First-principles data

HSE06-D3(BJ)//r²SCAN+rVV10 predicts that the reaction O-H* + HfCp(NMe2)3 → O-Hf(C5H5)(NMe2)2* + HNMe2 (HfCp(NMe2)3 = (cyclopentadienyl)tris(dimethylamido)hafnium) at a full inhibitor layer of butyl(dimethylamino)dimethylsilane (bound by SiMe2(nBu)(NMe2) + H* → SiC6H15* + C2H7N; 2.1 per nm²), less one molecule per cell, on amorphous SiO$_{2}$ with 4.1 OH per 100 Å² of surface (1.45 nm² supercell) (remark: not checked against measurements; an unconfirmed saddle; one patch of a glass that a learned potential made; the slab has a lower form) has a ΔE‡ relative to the separated reactants of -0.95 eV, an activation energy from the adsorbed state of 0.15 eV and a transition-state energy difference between the inhibited and uninhibited surfaces (inhibited − uninhibited, each at its best site) of 0.72 eV.
r²SCAN+rVV10 gives the reaction Mo(NtBu)2(NMe2)2 → Mo(NtBu)(NMe2)2* + NtBu* (Mo(NtBu)2(NMe2)2 = bis(tert-butylimido)bis(dimethylamido)molybdenum) at a full inhibitor layer of butylphosphonic acid (bound by BuPO3H2 → PC4H10O3* + ½ H2; 5.4 per nm²), less one molecule per cell, on bare W(110) slab (1.48 nm² supercell) (remark: not checked against measurements; a surface atom is drawn up, over an unknown barrier; the reference layer relaxed to a lower form; the top may be a constrained point on the way into the layer) a ΔE‡ relative to the separated reactants of 9.29 eV and a transition-state energy difference between the inhibited and uninhibited surfaces (inhibited − uninhibited, each at its best site) of 14.47 eV.
r²SCAN+rVV10 gives the reaction Hf(MeCp)2Me(OMe) → Hf(MeCp)2(OMe)* + Me* (Hf(MeCp)2Me(OMe) = methoxo(methyl)bis(methylcyclopentadienyl)hafnium) at a full inhibitor layer of butylphosphonic acid (bound by BuPO3H2 → PC4H10O3* + ½ H2; 5.7 per nm²), less one molecule per cell, on bare Ru(0001) slab (1.57 nm² supercell) (remark: not checked against measurements; a surface atom is drawn up, over an unknown barrier; from a constrained structure, not a true saddle; the reference layer relaxed to a lower form) a ΔE‡ relative to the separated reactants of 6.86 eV, an activation energy from the adsorbed state of 7.61 eV and a transition-state energy difference between the inhibited and uninhibited surfaces (inhibited − uninhibited, each at its best site) of 8.57 eV.